DFT results

With HSE06 on r2SCAN geometries, we obtain for a Zn atom (bonded to 4 O; 3.64 Å from the defect) at an O vacancy holding two H (charge 0; as two H on metals; the missing O was bonded to 3 In and 1 Zn; nearest metals Zn at 1.9 Å, In at 2.2 Å, In at 2.2 Å, In at 2.3 Å and Zn at 3.0 Å) in InGaZnO<sub>4</sub> with an amorphous structure (remark: such values missed their lab check; a learned potential made the glass) a quadrupole coupling C_Q of ⁶⁷Zn of 48.9 MHz.